According to DFT-r2SCAN, trigonal Y7Th2C3N3F6 [P3m1] has a flatness of the equilibrium shape of 3.46, a mean surface energy of the equilibrium shape of 0.65 J/m², a formation energy of a 5 nm particle of -2.312 eV per atom and a sphericity of the equilibrium shape of 0.68.

At the DFT-PBEsol level, SbAs3O6 [P212121] shows a flatness of the equilibrium shape of 2.25, an elongation of the equilibrium shape of 2.66 and a formation energy of a 5 nm particle of -1.206 eV per atom.

According to DFT-r2SCAN, Mn8Ga2Al7Sn [Cmcm] has a flatness of the equilibrium shape of 5.56, a share of the equilibrium shape on its main form of face of 76 % and a mean surface energy of the equilibrium shape of 0.54 J/m².

At the r²SCAN+rVV10 level, tetragonal CsK2In2AlSe6 [I4cm] shows a flatness of the equilibrium shape of 1 and a mean surface energy of the equilibrium shape of 0.36 J/m².

According to DFT-PBEsol, wadeite-type K2HfSi3O9 has a flatness of the equilibrium shape of 1.

At the DFT-r2SCAN level, rhombohedral La4PdCu2Si3HCl [R3m] shows a flatness of the equilibrium shape of 2.28, a share of the equilibrium shape on its main form of face of 44 %, a mean surface energy of the equilibrium shape of 0.84 J/m², a formation energy of a 5 nm particle of -0.854 eV per atom and a sphericity of the equilibrium shape of 0.84.

According to r²SCAN+rVV10, K4IrCuSn9 [Fmm2] has a flatness of the equilibrium shape of 1.07, a share of the equilibrium shape on its main form of face of 38 %, a mean surface energy of the equilibrium shape of 0.20 J/m² and a formation energy of a 5 nm particle of -0.134 eV per atom.

At the DFT-r2SCAN level, orthorhombic sodium disilicate [Pbcn] shows a flatness of the equilibrium shape of 2.52, a share of the equilibrium shape on its main form of face of 58 %, a mean surface energy of the equilibrium shape of 0.76 J/m² and a formation energy of a 5 nm particle of -2.622 eV per atom.